Computed values

| Crystal | Symmetry | System | Method | Remark | Result |
|---|---|---|---|---|---|
| (0 1 0) Al1 Ga1 N1 Sb1 surface | Cc | 11.2 Å thick layer | HSE06 hybrid DFT | - | mean distance to the nearest neighbour 2.078 Å; distance between the film's outermost nuclei 10.33 Å; shortest distance between two atoms 1.818 Å |
| (1 1 0) Co3 In2 O8 surface | C2/m | 14.8 Å thick layer | r2SCAN meta-GGA | - | mean distance to the nearest neighbour 1.892 Å; distance between the film's outermost nuclei 13.79 Å; shortest distance between two atoms 1.724 Å |
| Cr2 Mg2 O7 | - | (110) slab, thickness t ≈ 15 Å (ordered-cell indices), S substitution at the outermost O sites | DFT (PBEsol) | - | mean distance to the nearest neighbour 1.798 Å; height between the outermost atoms 15.39 Å; distance from a replaced site to the nearest atom of the rest of the film 2.078 Å |
| Mg5Zn | P4/mmm | (110) surface, 6.7 Å film | r2SCAN meta-GGA | - | mean distance to the nearest neighbour 2.928 Å; distance between the film's outermost nuclei 4.603 Å; shortest distance between two atoms 2.758 Å |
| (1 1 0) Fe1 Ni1 Zn2 surface | P4/mmm | 3.7 Å thick layer | r2SCAN meta-GGA | - | mean distance to the nearest neighbour 2.424 Å; distance between the film's outermost nuclei 2.053 Å; shortest distance between two atoms 2.361 Å |
| CdZn3S2Te2 | P3m1 | (11-20) surface, 10.3 Å film | HSE06 hybrid DFT | - | mean distance to the nearest neighbour 2.450 Å; distance between the film's outermost nuclei 9.114 Å; shortest distance between two atoms 2.258 Å |
| (0 1 0) Hf1 N6 Y5 surface | C2/m | 5.1 Å thick layer | r2SCAN meta-GGA | - | mean distance to the nearest neighbour 2.295 Å; distance between the film's outermost nuclei 3.305 Å; shortest distance between two atoms 2.200 Å |
| (1 0 0) Al1 Ca2 F8 surface | C2/m | 4.4 Å thick layer | r2SCAN meta-GGA | - | mean distance to the nearest neighbour 1.963 Å; distance between the film's outermost nuclei 2.474 Å; shortest distance between two atoms 1.792 Å |
| MnFeAl4 | P4/mmm | (101) surface, 5.6 Å film | DFT (PBEsol) | doubtful | mean distance to the nearest neighbour 2.527 Å; distance between the film's outermost nuclei 4.857 Å; shortest distance between two atoms 2.464 Å |
| Ba2PtCuZn6 | R-3m | (10-10) surface, 7.6 Å film | r2SCAN meta-GGA | - | mean distance to the nearest neighbour 2.612 Å; distance between the film's outermost nuclei 6.885 Å; shortest distance between two atoms 2.397 Å |
| (1 0 0) Ba1 Ir1 Rh1 Si2 surface | I$\bar{4}$m2 | 8.2 Å thick layer | r2SCAN meta-GGA | - | mean distance to the nearest neighbour 2.533 Å; distance between the film's outermost nuclei 6.801 Å; shortest distance between two atoms 2.268 Å |
| (1 1 0) Au4 Cu5 Ni1 surface | P4/mmm | 7.9 Å thick layer | r2SCAN meta-GGA | - | mean distance to the nearest neighbour 2.568 Å; distance between the film's outermost nuclei 6.098 Å; shortest distance between two atoms 2.354 Å |